Simulation summary

Compound; Space group; Functional; Atomic volume [Å³ per atom]
CaBe3O4; P-62c; r2SCAN meta-GGA; 9.7